{"formula": "free-standing (100) slab of tetragonal (P42/nmc) HfO₂ with 16 cation layers", "case": "bare slab, Miller indices for a 3.6 × 3.6 × 5.2 Å cell", "xc": "one-shot HSE06 on r2SCAN+rVV10 orbitals and geometries", "remark": "not checked against measurements; the k-mesh can miss a band edge", "electron affinity (from the bulk band edge, mean of both faces) [eV]": 0.56}
{"formula": "a free-standing (110) film of 6 cation layers cut from tetragonal (P42/nmc) Hf0.5Zr0.5O2", "case": "indexed on a 3.6 × 3.6 × 5.2 Å cell, Hf and Zr in alternate planes, with 1 HF taken up on each face per 26 Å² cell", "xc": "r2SCAN+rVV10", "remark": "not checked against measurements; it may have no barrier to the lower form; sensitive to the arrangement of H; only metastable; the k-mesh can miss a band edge", "electron affinity (from the bulk band edge, mean of both faces) [eV]": 3.31}
{"formula": "isolated slab with 5 metal-atom layers built from bulk P21/c ZrO₂ in the (101) orientation", "case": "bare surfaces", "xc": "r2SCAN+rVV10", "remark": "not checked against measurements; the k-mesh can miss a band edge", "electron affinity (from the bulk band edge, mean of both faces) [eV]": 2.32}
{"formula": "freestanding (100)-oriented film of θ-phase Al₂O₃ (C2/m, 2 cation layers thick)", "case": "bare slab, Miller indices for a 11.8 × 2.9 × 5.6 Å cell", "xc": "one-shot HSE06 on r2SCAN+rVV10 orbitals and geometries", "remark": "not checked against measurements; the k-mesh can miss a band edge", "electron affinity (from the bulk band edge, mean of both faces) [eV]": 1.38}